Computed values

crystal & space group & method & mass that the first step takes up as Cu [%] \\
\hline
ThYN2 & P4/mmm & r2SCAN meta-GGA & 24.3 \\